Calculated properties

Task: estimate the DFT (PBEsol) result for Co3Fe4 in I4/mmm (pressure: 16 GPa).
Answer: theoretical band gap 0.0 eV

Q: What does DFT (r2SCAN) give for NaCl in R3m (-3% biaxial strain in the (11-20) plane)?
A: The electron band mass is 0.48 m0.

Q: What does DFT (PBEsol) give for ordered Hf0.5Ti1.5SiC3 in P3m1 (remark: doubtful)?
A: The electron band mass is 0.72 m0.

Task: estimate the HSE06+D3(BJ) result for HgF in I4/mmm.
Answer: theoretical band gap 1.9 eV

Measurements on unstrained BaSi2 (orthorhombic) find a band gap of 1.3 eV (polycrystal, resistivity vs temperature).
Task: estimate the evGW@r2SCAN result for SrSi2-type barium silicide (ε_biax = +1.2% in the (001) plane) (remark: doubtful).
Answer: theoretical band gap 0.3 eV

Task: estimate the DFT (PBEsol) result for U2Mo in I4/mmm.
Answer: formation energy per atom 0.1 eV/atom

Q: What does DFT (r2SCAN) give for Ru3Al2Si in Cmmm?
A: The unit cell dimension a is 4.186 Å, the b lattice parameter is 12.52 Å, the c-axis length is 2.952 Å, the density is 8.273 g/cm^3, the mean nearest-neighbour (NN) spacing is 2.525 Å and the shortest Si nearest-neighbour distance is 2.487 Å.

Q: What does DFT (r2SCAN) give for HgAgKS2 in P1 (remark: doubtful: it includes the strain energy of another functional's geometry)?
A: The relative energy E_rel (reference: C2/m ordering) is 5.908 meV per atom.

Task: estimate the DFT (r2SCAN) result for ordered LaCo2Si0.5Ge0.5N in Amm2 (FM spin arrangement).
Answer: D(E) averaged from about 0.4 eV below to about 0.4 eV above EF 0.604 states/eV per atom, electron spin polarization in an energy window around EF -26.56 % and largest on-site spin moment 1.192 μB

Q: What does r2SCAN+rVV10 give for PtNi2In in I-4m2?
A: The theoretical band gap is 0.0 eV.

Task: estimate the MVS result for Rh2MnTi in P4/mmm (remark: not the ground state).
Answer: magnetic moment 1.2 μB per atom

Q: What does DFT (PBEsol) give for ordered Ga0.8Al0.2As0.6Sb0.4 in Imm2 (ε_biax = -0.75% in the (100) plane)?
A: The cell volume per atom is 25 Å³/atom.

Task: estimate the hybrid DFT (HSE06) result for CaMnAlIn2 in P4/mmm (remark: not the ground state; doubtful: it includes the strain energy of another functional's geometry).
Answer: formation energy per atom 0.3 eV/atom

Task: estimate the MS1 result for SnCuNi2 in P4/mmm.
Answer: D(E) averaged from about 0.2 eV below to about 0.2 eV above EF 0.468 states/eV per atom, mean Fermi speed 5.241 10⁵ m/s and structural energy difference relative to the Fm-3m form 10.36 meV per atom

Q: What does DFT (PBEsol) give for Fe3Ta in Pm-3m?
A: The cell volume per atom is 12 Å³/atom.

Task: estimate the DFT (PBEsol) result for B4 magnesium monosulfide.
Answer: VRH shear modulus G 17.66 GPa, polycrystalline Young's modulus (Hill) 48.11 GPa, elastic stiffness constant C11 84.75 GPa, elastic stiffness constant C12 50.35 GPa and elastic stiffness constant C13 44.19 GPa